Computed values

(010) YInSe3 surface in No. 11, t_film = 8.3 Å by BEEF-vdW => ionization potential 6.0 eV
(110) Ta3V2C5 surface in No. 139, t_film = 4.3 Å by DFT-HSE06 => calculated E_gap 0.0 eV
Sc6ZnSnN8 in P-42m by DD-PBE0 => calculated widest DOS gap near the Fermi level EF 2.647 eV, calculated energy gap between occupied and unoccupied states 2.647 eV
(010) IrCu surface in No. 12, t_film = 8.0 Å by vdW-DF (remark: doubtful: it includes the strain energy of another functional's geometry) => surface energy γ 2.1 J/m2
(10-10) AuAg5 surface in No. 189, t_film = 4.3 Å by DFT-r2SCAN => surface energy γ 1.0 J/m2
Y4CN in No. 74 by TM (remark: doubtful: it includes the strain energy of another functional's geometry) => E_f -0.8 eV per atom
HfZrCuSi4, thin film exposing the (001) face, thickness ≈ 7 Å, indices referred to the ordered cell, Zn substituted for the outermost Cu by DFT-HSE06 => calculated E_gap 0.0 eV
WRh4Pt4 in I4/mmm by MACE-MPA-0 (machine-learned potential) => volume per atom 15 Å3/atom
TlAt in Fm-3m, (001) surface, 14.0 Å film by HLE17 => calculated lowest direct bandgap 3.041 eV
In8P3As4Sb in No. 160, neutral missing In atom (site 8 of 8), 48-atom simulation cell by DFT-r2SCAN => avg. 1NN radial relaxation around the defect (+ outward, − inward) -0.028 Å, maximum host-atom displacement 0.342 Å
Zr2PtGe2 in C2/m, (001) surface, 17.4 Å film by PET-MAD-S 1.6 (machine-learned potential) => surface energy γ 1.7 J/m2
(10-10) Zn3S2Te surface in No. 186, t_film = 6.8 Å by HSE03+SOC (remark: doubtful: it includes the strain energy of another functional's geometry) => surface energy γ 0.5 J/m2